{"compound": "tetragonal ZnAs2 (001)", "space_group": "P43212, #96", "system": "4.8 Å thick layer", "method": "PBEsol+U", "ionization energy [eV]": 4.88}
{"compound": "hexagonal KBaSb", "space_group": "P63/mmc, #194", "method": "DFT (r2SCAN)", "a [Å]": 6.031, "cell length c [Å]": 7.447}
{"compound": "orthorhombic RuCo2Cu4Au2", "space_group": "Immm, #71", "method": "DFT (r2SCAN)", "spin polarization near the Fermi level [%]": -53.73, "maximum site-projected spin moment [Bohr magnetons]": 2.149}
{"compound": "hexagonal VCu2 (10-10)", "space_group": "P6/mmm, #191", "system": "10.7 Å thick layer", "method": "DFT (PBEsol)", "computed band-gap energy [eV]": 0.00}
{"compound": "monoclinic LaAlTa2O8", "space_group": "Cm, #8", "method": "DFT (PBEsol)", "E_f [eV per atom]": -3.04}
{"compound": "trigonal Li2UN2 (11-20)", "space_group": "P-3m1, #164", "system": "6.9 Å thick layer", "method": "PBEsol+D4", "surface energy [J/m^2]": 1.59}
{"compound": "cubic TaW2Mo (110)", "space_group": "F-43m, #216", "system": "11.2 Å thick layer", "method": "hybrid DFT (HSE06)", "remark": "doubtful: it includes the strain energy of another functional's geometry", "surface energy [J/m^2]": 3.45}
{"compound": "cubic ZrNi4Ga", "space_group": "F-43m, #216", "system": "neutral Ni vacancy, 24-atom supercell, referenced to the pure elements", "method": "SevenNet-0 (machine-learned potential)", "defect formation enthalpy ΔH_f [eV]": 1.00}
{"compound": "cubic HgSnBi2", "space_group": "Fm-3m, #225", "system": "substitutional Ga impurity at the Sn site, 1 in every 8 substituted", "method": "r2SCAN+SOC", "remark": "doubtful", "ΔE_sub [eV]": -0.07}
{"compound": "Sr3AlO", "space_group": "Pm-3m", "system": "neutral Sr vacancy, 40-atom cell, from the pure elements", "method": "r2SCAN+D4", "remark": "doubtful: it includes the strain energy of another functional's geometry", "defect formation enthalpy ΔH_f [eV]": 1.92}
{"compound": "Hf2Ti3Nb3C4", "space_group": "P3m1", "system": "N substituting for C (site 3 of 4), 1 in 16", "method": "DFT (r2SCAN)", "a [Å]": 3.112, "cell length c [Å]": 20.01, "mean dopant–neighbour distance over the 6 closest atoms [Å]": 2.173, "per-atom volume change ΔV/V_0 [%]": -0.276}
{"compound": "Ti3Ga", "space_group": "Pm-3m", "method": "DFT (r2SCAN)", "E_f [eV per atom]": -0.34}
{"compound": "monoclinic Pb3Zn2S2Te3 (010)", "space_group": "Cm, #8", "system": "4.1 Å thick layer", "method": "HISS+SOC", "ionization energy [eV]": 5.60}
{"compound": "trigonal FePd2O6", "space_group": "P-31m, #162", "method": "LDA+U", "net magnetic moment μ [μB per atom]": 0.22}
{"compound": "α-Zr2N2S (11-20)", "system": "7.2 Å thick layer", "method": "hybrid DFT (HSE06)", "surface energy [J/m^2]": 1.65}
{"compound": "PtAuAg2", "space_group": "C2/m", "system": "(010) surface, 7.1 Å film", "method": "DFT (r2SCAN)", "remark": "doubtful", "DOS near E_F (about ±0.2 eV) [states/eV per atom]": 0.347}
{"compound": "SrCaAuO2Cl", "space_group": "P2/m", "method": "DFT (PBEsol)", "remark": "doubtful", "conduction-band effective mass [m0]": 0.56}
{"compound": "PtCu8", "space_group": "I4/mmm", "system": "neutral O interstitial, 27-atom cell, from the pure elements", "method": "DFT (PBEsol)", "defect formation enthalpy ΔH_f [eV]": 0.31}
{"compound": "tetragonal MgHfBi (100)", "space_group": "P4/nmm, #129", "system": "10.8 Å thick layer", "method": "optB88-vdW", "DOS near E_F (about ±0.2 eV) [states/eV per atom]": 0.478}
{"compound": "hexagonal VFeSb (11-20)", "space_group": "P63/mmc, #194", "system": "8.7 Å thick layer", "method": "r2SCAN+rVV10", "remark": "doubtful: the run may have ended in a false, metastable or unconverged electronic or spin state", "spin polarization near the Fermi level [%]": 6.27}
{"compound": "orthorhombic TiWB2 (110)", "space_group": "Amm2, #38", "system": "5.5 Å thick layer", "method": "DFT (PBEsol)", "DOS near E_F (about ±0.2 eV) [states/eV per atom]": 0.546}
{"compound": "tetragonal Mg2AgInSe4", "space_group": "I-42m, #121", "system": "substitutional Ga impurity at the In site, 1 in every 5 substituted", "method": "hybrid DFT (HSE06)", "computed max. energy gap near E_F [eV]": 2.289, "computed energy separation between the highest filled and lowest empty states [eV]": 2.289}
{"compound": "TaPt5", "system": "(110) surface slab, ~14 Å slab cut parallel to {311} of the cubic parent structure, with Pd occupying the outermost Pt sites", "method": "hybrid DFT (HSE06)", "work function [eV]": 4.81}
{"compound": "orthorhombic La3Pt2NiZnSn2 (010)", "space_group": "Amm2, #38", "system": "12.9 Å thick layer", "method": "vdW-DF2", "computed band-gap energy [eV]": 0.00}